Calculated properties

Task: estimate the HSE06 hybrid DFT result for the (Se_Si + In_Si) complex in Si (charge 0, spin 1/2, about C3v symmetry, nucleus: Si with 4 Si at 2.35 to 2.36 Å, 5.82 Å from the atom with the most spin, mean of 3 alike) (remark: probably depends on the cell's size).
Answer: site spin magnetisation (Voronoi-cell integration) 0.004 electrons, s-projected spin magnetization within the atom's PAW sphere 0.002 electrons and p-orbital spin population in the atom's PAW sphere 0.001 electrons